Simulation summary

According to DFT-r2SCAN, the (100) Mg₄MnSTe₄ surface in I-4, #82 (19.7 Å thick film) (remark: doubtful: it includes the strain energy of another functional's geometry) has a surface energy of 0.70 J/m².
According to DFT-r2SCAN, the neutral calcium vacancy (VCa) in Ca₂Cu₇Al₃ in P2/m, #10 (24-atom host supercell, chemical potentials taken from the elemental phases) has a defect formation energy of 3.07 eV.
At the DFT-HSE06 level, the (100) ordered PdSe₀.₅S₁.₅ surface in P2₁, #4 (11.5 Å thick film) shows a calculated band gap of 1.39 eV.
At the DFT-PBEsol level, the (100) surface of Zr2PdSi2 in Immm (3.8 Å film) shows a calculated band gap of 0.00 eV.
At the DFT-r2SCAN level, the (001) Sc₂S₃ surface in Fddd, #70 (21.8 Å thick film) shows an ionization potential of 5.73 eV.
According to DFT-r2SCAN, vanadium on the titanium site (site 1 of 3) in ZrTi₅C₆ in P-3m1, #164 (x_V = 20%) has a density of states within about 0.4 eV of the Fermi level of 0.224 states/eV per atom.
At the HISS level, the neutral silicon vacancy (VSi) in Cr₅MnSi₂ in P-4m2, #115 (calculated in a cell of 32 atoms) shows a density of states within about 0.4 eV of the Fermi level of 0.483 states/eV per atom.
At the DFT-r2SCAN level, yttrium on the zirconium site (YZr) (site 1 of 2) in ZrCo₃B₂ in R-3m, #166 (substituted fraction x = 1/6) shows a lattice constant a of 8.366 Å, a lattice constant c of 9.034 Å, a mean distance from the doped site to its 20 nearest neighbours of 2.930 Å and a change in volume per atom of 0.953 %.
According to vdW-DF2, LaNi₄Zn₈ in C2/m, #12 has a density of states within about 0.4 eV of the Fermi level of 0.557 states/eV per atom.
At the HSEsol level, substitutional hafnium (HfLi) in Li in Immm, #71 (substituted fraction x = 1/48) shows a density of states within about 0.4 eV of the Fermi level of 0.426 states/eV per atom.
According to SOGGA, a (110)-cut slab of TiCo₂Si (around 8 angstroms thick, outermost cobalt swapped out for nickel) has a work function of 4.30 eV.
According to DFT (LDA), In₃SeF₇ in P3m1, #156 has a lowest optical phonon at the zone centre (negative if imaginary) of 38.52 cm⁻¹.
According to DFT-HSE06, a neutral B vacancy in Y2Pd6B in Fm-3m (36-atom cell) has a density of states within about 0.4 eV of the Fermi level of 0.239 states/eV per atom.
According to HSE12s, the (11-20) surface of Nb4CuGaC2 in P-6m2 (6.2 Å film) has a calculated band gap of 0.00 eV.
At the GAM level, the (100) surface of Sr4PbS5 in I4/mmm (6.3 Å film) shows an electron affinity of 3.67 eV.
According to HSE12s, Ta₂TiC₂Si in I4mm, #107 has a density of states within about 0.4 eV of the Fermi level of 0.217 states/eV per atom.